Simulation summary

Calculations on Pb_Ag in V2AgNaO4F4 (P2/c) (1/4 substitution) with HLE16 yield a net spin moment of the cell of 0.999 μB and a largest spin moment on one atom of 0.805 μB. Calculations on Nb_Sn in LiNbO3-type SnZnO3 (R3c) (25% Nb doping) with r2SCAN+D3(BJ)-ATM (remark: doubtful: the moment doesn't fit the electron count, so bands are partly filled on this k-mesh) yield a net spin moment of the cell of 0.875 μB and a largest spin moment on one atom of 0.449 μB. Calculations on a neutral O vacancy (site 2 of 4) in AgNiSO4F (P-1) (32-atom cell) with PBEsol yield a net spin moment of the cell of 0.000 μB and a largest spin moment on one atom of 1.595 μB. Calculations on V_Br^{0} in Cs2TeCl4Br2 (I4/mmm) (36 atoms/cell) with LDA yield a net spin moment of the cell of 1 μB and a largest spin moment on one atom of 0.576 μB. With GAM, we obtain for Cr_Mn in Mn2Sc2O7 (Fd-3m) (1/8 substitution) a net spin moment of the cell of 23 μB and a largest spin moment on one atom of 3.058 μB. With AM05, we obtain for a neutral O vacancy (site 1 of 2) in Ca3RuO6 (R-3) (40-atom cell) a net spin moment of the cell of 10 μB and a largest spin moment on one atom of 1.661 μB. With r²SCAN, we obtain for Si_P (site 6 of 7) in Al3In5P7As (R3m) (1/28 substitution) (remark: doubtful: the moment doesn't fit the electron count, so bands are partly filled on this k-mesh) a net spin moment of the cell of 0.556 μB and a largest spin moment on one atom of 0.115 μB. Calculations on Cu substituting for Cd in Mg2CdZnO4 (I-42m) (1 in 8) with r²SCAN yield a net spin moment of the cell of 1 μB. With r2SCAN+D3(BJ)-ATM, we obtain for a neutral Mg vacancy in BaMg2S3 (Immm) (30-atom cell) a net spin moment of the cell of 1.926 μB and a largest spin moment on one atom of 0.317 μB. With PBEsol+U, we obtain for Pb substituting for Fe in KFeO2 (I-42d) (1 in 8) a net spin moment of the cell of 4 μB and a largest spin moment on one atom of 4.063 μB. Calculations on Mn_Cd (next to 4 Se) in Cd4MgS3Se2 (Cm) (1/12 substitution) with r²SCAN yield a net spin moment of the cell of 5 μB and a largest spin moment on one atom of 4.411 μB. Calculations on Cl_O (site 1 of 2) in TaFeMg2O6 (R3) (16.7% Cl doping) with TASK (remark: not the ground state) yield a net spin moment of the cell of 4 μB and a largest spin moment on one atom of 3.603 μB.